{"formula": "Co₂CrGaO₆", "sg": "R3, #146", "case": "biaxially strained by -0.8% in the (0001) plane", "xc": "HSE03", "onset of strong absorption (10 per μm) [eV]": 2.642, "reflectance at 589 nm [%]": 32.73, "refractive index at 589 nm": 3.674, "extinction coefficient at 589 nm": 0.000, "refractive index at 193 nm": 2.358, "extinction coefficient at 193 nm": 1.264}
{"formula": "pyrite-type GeN₂", "sg": "Pa3̄, #205", "xc": "N12-SX", "onset of strong absorption (10 per μm) [eV]": 4.886, "reflectance at 589 nm [%]": 18.02, "refractive index at 589 nm": 2.475, "extinction coefficient at 589 nm": 0.000, "refractive index at 193 nm": 3.158, "extinction coefficient at 193 nm": 0.494}
{"formula": "Ag2HfTeO6", "sg": "R3", "xc": "MGGAC", "onset of strong absorption (10 per μm) [eV]": 3.865, "reflectance at 589 nm [%]": 12.39, "refractive index at 589 nm": 2.085, "extinction coefficient at 589 nm": 0.042, "refractive index at 193 nm": 2.135, "extinction coefficient at 193 nm": 0.731}
{"formula": "Ag₂CdSiSe₄", "sg": "Pmn2₁, #31", "xc": "DFT (r2SCAN)", "onset of strong absorption (10 per μm) [eV]": 2.706, "reflectance at 589 nm [%]": 23.79, "refractive index at 589 nm": 2.888, "extinction coefficient at 589 nm": 0.203, "refractive index at 193 nm": 2.094, "extinction coefficient at 193 nm": 1.711}
{"formula": "Y2Ga4ScAlN8", "sg": "Amm2", "case": "-3% uniaxial strain along [001]", "xc": "HLE16", "onset of strong absorption (10 per μm) [eV]": 4.010, "reflectance at 589 nm [%]": 18.08, "refractive index at 589 nm": 2.480, "extinction coefficient at 589 nm": 0.000, "refractive index at 193 nm": 2.440, "extinction coefficient at 193 nm": 1.884}
{"formula": "W₃MoO₁₂", "sg": "I4mm, #107", "case": "+1.2% axial strain in the [100] direction", "xc": "hybrid DFT (HSE06)", "onset of strong absorption (10 per μm) [eV]": 2.611, "reflectance at 589 nm [%]": 18.36, "refractive index at 589 nm": 2.499, "refractive index at 193 nm": 2.096, "extinction coefficient at 193 nm": 1.436}
{"formula": "HSbSe₂", "sg": "C2/m, #12", "xc": "HSE06+D3", "onset of strong absorption (10 per μm) [eV]": 2.569, "reflectance at 589 nm [%]": 30.43, "refractive index at 589 nm": 3.442, "extinction coefficient at 589 nm": 0.243, "refractive index at 193 nm": 1.321, "extinction coefficient at 193 nm": 1.788}
{"formula": "CdB₂O₄", "sg": "Cccm, #66", "xc": "r2SCAN-L", "onset of strong absorption (10 per μm) [eV]": 5.258, "reflectance at 589 nm [%]": 8.657, "refractive index at 589 nm": 1.834, "extinction coefficient at 589 nm": 0.000, "refractive index at 193 nm": 2.089, "extinction coefficient at 193 nm": 0.409}
{"formula": "CsRbK2Sr4Bi4", "sg": "I4mm", "xc": "MN15-L", "onset of strong absorption (10 per μm) [eV]": 1.661, "reflectance at 589 nm [%]": 42.63, "refractive index at 589 nm": 4.015, "extinction coefficient at 589 nm": 1.687, "refractive index at 193 nm": 0.896, "extinction coefficient at 193 nm": 0.872}
{"formula": "CsO₂I", "sg": "C2/c, #15", "xc": "hybrid DFT (HSE06)", "onset of strong absorption (10 per μm) [eV]": 5.117, "reflectance at 589 nm [%]": 12.03, "refractive index at 589 nm": 2.062, "extinction coefficient at 589 nm": 0.000, "refractive index at 193 nm": 1.893, "extinction coefficient at 193 nm": 1.314}
{"formula": "BeHg₃TeS₃", "sg": "Amm2, #38", "xc": "hybrid DFT (HSE06)", "onset of strong absorption (10 per μm) [eV]": 2.649, "reflectance at 589 nm [%]": 23.17, "refractive index at 589 nm": 2.831, "extinction coefficient at 589 nm": 0.249, "refractive index at 193 nm": 2.268, "extinction coefficient at 193 nm": 1.554}
{"formula": "AgSbO₂", "sg": "Pma2, #28", "xc": "PBE0-1/3", "onset of strong absorption (10 per μm) [eV]": 4.525, "reflectance at 589 nm [%]": 15.72, "refractive index at 589 nm": 2.314, "extinction coefficient at 589 nm": 0.000, "refractive index at 193 nm": 2.502, "extinction coefficient at 193 nm": 1.347}
{"formula": "AuS₂Cl", "sg": "C222₁, #20", "case": "+0.5% axial strain in the [100] direction", "xc": "HSE06+D3", "onset of strong absorption (10 per μm) [eV]": 1.988, "reflectance at 589 nm [%]": 37.22, "refractive index at 589 nm": 3.923, "extinction coefficient at 589 nm": 0.870, "refractive index at 193 nm": 2.129, "extinction coefficient at 193 nm": 0.833}
{"formula": "C₂N₂S", "sg": "Cmce, #64", "xc": "r2SCAN+D3(BJ)", "onset of strong absorption (10 per μm) [eV]": 5.247, "reflectance at 589 nm [%]": 8.244, "refractive index at 589 nm": 1.806, "extinction coefficient at 589 nm": 0.000, "refractive index at 193 nm": 2.255, "extinction coefficient at 193 nm": 0.709}
{"formula": "alpha-PbO2-type SnO₂", "case": "-1.2% axial strain in the [001] direction", "xc": "hybrid DFT (HSE06)", "onset of strong absorption (10 per μm) [eV]": 5.190, "reflectance at 589 nm [%]": 9.664, "refractive index at 589 nm": 1.902, "extinction coefficient at 589 nm": 0.000, "refractive index at 193 nm": 2.138, "extinction coefficient at 193 nm": 0.300, "measured": "unstrained SnO2 (rutile, P42/mnm): refractive index = 2.006"}
{"formula": "CuGaO2", "sg": "Pna21", "case": "-1.6% uniaxial strain along [001]", "xc": "DFT (PBEsol)", "onset of strong absorption (10 per μm) [eV]": 1.931, "reflectance at 589 nm [%]": 19.73, "refractive index at 589 nm": 2.431, "extinction coefficient at 589 nm": 0.585, "refractive index at 193 nm": 1.859, "extinction coefficient at 193 nm": 0.806}